F6 Fe1 Pt1 [P3̄1c], opposite spins on successive (0001) layers by HSE06 hybrid DFT → largest spin moment on one atom 3.758 μB
Gd1 K1 Se2 [R3̄m], constrained to the GdTlSe₂ lattice by WC → largest spin moment on one atom 6.931 μB
Mn2 O9 Tl14 [P3] by r2SCAN meta-GGA → largest spin moment on one atom 4.360 μB
Hf1 O6 V3 [R3̄], constrained to the HfNb₃O₆ lattice by HSE06 hybrid DFT → largest spin moment on one atom 1.881 μB
Ga1 Gd1 O3 [Cmcm] by HSE06 hybrid DFT → largest spin moment on one atom 6.849 μB
Ag2 Mn2 Ni1 O6 [R3], at 4 gigapascals by DFT (PBEsol) → largest spin moment on one atom 2.657 μB
Ni1 O4 Sr3 [Pm3̄m], constrained to the Sr₃PbO₄ lattice by PBEsol+SOC → largest spin moment on one atom 1.458 μB, largest orbital moment on one atom, in size 0.291 μB
Al1 Co3 Ru1 Ti3 [C222₁] by DFT-LDA (remark: doubtful: the smearing may have much effect on the result) → largest spin moment on one atom 0.001 μB